Calculated properties

With r²SCAN+rVV10, we obtain for the etch step (*O)3SiF + HCl(g) + NH3(g) → (*O)2SiClF + *OH + NH3(g) (HCl breaking the Si-O back bond, with NH3 as the proton's relay) on amorphous SiO2 with 4.1 OH per nm² (at the Si that starts bonded to F at 1.58, O at 1.60, O at 1.61 and O at 1.63 Å, whose 1.63 Å bond breaks, 1.45 nm² cell) (remark: one patch of a glass that a learned potential made; one site of one small amorphous model; the reference surface relaxed to a lower form; the surface is metastable, as it has a lower form) a pre-reaction highest occupied energy level of the slab with respect to vacuum of -8.31 eV, a position of the slab's lowest empty level prior to reaction, with the vacuum level set to zero of -2.09 eV, a highest occupied energy level of the slab relative to vacuum after the reaction step and removal of any gaseous product of -8.42 eV and an E<sub>LUMO</sub> − E<sub>vac</sub> of the slab (after the step, any gaseous product desorbed) of -2.23 eV.